compound	case	functional	remark	E$_{abs}$ for electron photoemission to the conduction band from q = -1 (vertical) [eV]
m-ZrO$_2$	Si$_{\mathrm{Zr}}$, total spin moment of 0 μB in the 0 charge state and 1 μB in the -1 charge state, with a metastable structure in the -1 charge state	HISS	such values missed their lab check	1.20